At the MEAM (force field) level, the (112̄0) surface of CoCu [P6̄m2] (4.9 Å thick film) shows a γ_surf of 1.68 J m-2.
According to PET-OMAD-S+D3(BJ) (machine-learned potential), the (100) surface of double perovskite Sr₂MgWO₆ [I4/m] (8.3 Å thick film) has a γ_surf of 1.79 J m-2.
At the PET-OMat-S (machine-learned potential) level, the (11-20) surface of LiCrSSe [R3m] (5.4 Å film) shows a γ_surf of 0.83 J m-2.
At the GGA-PBEsol level, the (100) surface of HfO2 [Pca21] (7.8 Å film) shows a γ_surf of 1.48 J m-2.
At the PBEsol+D3(BJ) level, the (100) surface of Ga₂AlP₃ [I4̄m2] (5.8 Å thick film) (remark: doubtful: it includes the strain energy of another functional's geometry) shows a γ_surf of 1.26 J m-2.
According to GGA-PBEsol, the (010) surface of PtNiGe [Pmmn] (11.0 Å thick film) has a γ_surf of 1.76 J m-2.
At the RPBE level, the (112̄0) surface of wurtzite GaAs (10.1 Å thick film) (remark: doubtful: it includes the strain energy of another functional's geometry) shows a γ_surf of 0.37 J m-2. In the lab, GaAs (zinc-blende, F-43m) shows a surface energy of 0.86 J/m² ((110) face).
According to GGA-PBEsol, the (001) surface of Fe [Fm3̄m] (13.6 Å thick film) (remark: doubtful) has a γ_surf of 2.87 J m-2. Measurements on Fe (bcc, Im-3m) find a mean surface energy of 2.1 J/m².
At the GGA-PBE level, the (010) surface of NbWSi₄ [P2₁/m] (4.6 Å thick film) shows a γ_surf of 2.10 J m-2.
According to GGA-PBEsol, the (100) surface of ThFe2CSi [Cmcm] (7.7 Å film) has a γ_surf of 2.53 J m-2.
According to GGA-PBEsol, the (112̄0) surface of TiNbCN [R3m] (9.3 Å thick film) (remark: doubtful: it includes the strain energy of another functional's geometry) has a γ_surf of 3.05 J m-2.
At the PET-OMat-S (machine-learned potential) level, the (100) surface of SrHfRu₂Ge₂ [Pmn2₁] (8.8 Å thick film) shows a γ_surf of 1.05 J m-2.
According to SevenNet-0 (machine-learned potential), the (110) surface of GaP (5.8 Å thick film) has a γ_surf of 0.71 J m-2. In experiments on the (110) surface of GaP (F-43m), the surface energy is 1.9 J/m² (zinc-blende, (110) face).
According to optB88-vdW, the (112̄0) surface of ZnSiN₂ [R3m] (9.2 Å thick film) (remark: doubtful: it includes the strain energy of another functional's geometry) has a γ_surf of 1.42 J m-2.
According to GGA-PBE, the (110) surface of VTaC₂ [P4/mmm] (6.5 Å thick film) has a γ_surf of 1.42 J m-2.
At the LAK level, the (112̄0) surface of BiSb [R3m] (8.9 Å thick film) (remark: doubtful: it includes the strain energy of another functional's geometry) shows a γ_surf of 0.16 J m-2.
According to r2SCAN meta-GGA, the (101̄0) surface of hexagonal ZnS (13.1 Å thick film) (remark: doubtful: it includes the strain energy of another functional's geometry) has a γ_surf of 0.51 J m-2.
According to GGA-PBE, the (110) surface of chalcopyrite CuAlS2 [I-42d] (7.5 Å film) has a γ_surf of 0.50 J m-2.
According to rigid-ion Morse (force field), the (110) surface of CaO (6.8 Å thick film) has a γ_surf of 1.47 J m-2. In the lab, CaO (Fm-3m) shows a mean surface energy of 1.31 J/m² (heat of solution).
According to GGA-PBEsol, the (112̄0) surface of Zn₂STe [P3m1] (8.1 Å thick film) has a γ_surf of 0.21 J m-2.
At the PET-OMat-S (machine-learned potential) level, the (001) surface of rocksalt ScSe (13.5 Å thick film) shows a γ_surf of 0.23 J m-2.
At the DFT-LDA level, the (112̄0) surface of Y₄CdAs₄S [R3m] (6.8 Å thick film) (remark: doubtful: it includes the strain energy of another functional's geometry) shows a γ_surf of 0.80 J m-2.
According to GGA-PBEsol, the (112̄0) surface of LiCaGaAs₂ [P3m1] (4.2 Å thick film) has a γ_surf of 0.60 J m-2.
According to DFT-LDA, the (111) surface of L12 PtNi₃ [Pm3̄m] (8.3 Å thick film) (remark: doubtful: it includes the strain energy of another functional's geometry) has a γ_surf of 2.63 J m-2.